DFT results

We ran r2SCAN meta-GGA on B$_3$As$_2$N (space group Cmc2$_1$) and found that its CBM effective mass is 0.35 m₀.